{"formula": "RuH(PF3)4 adsorbate on Ru(0001)", "xc": "rev-vdW-DF2", "remark": "a bond is so stretched that an adsorbate may be little more than its pieces; some starts fell apart, so it may be short-lived", "shortest bond between an Ru atom of the adsorbate and an Ru atom of the surface [angstrom]": 2.74, "minimum adsorbate–surface P–Ru distance [angstrom]": 2.33, "minimum adsorbate–surface F–Ru distance [angstrom]": 2.16, "minimum adsorbate–surface H–Ru distance [angstrom]": 1.90, "r_max(Ru–P), adsorbate-internal bonds [angstrom]": 2.41, "r_max(F–P), adsorbate-internal bonds [angstrom]": 1.79}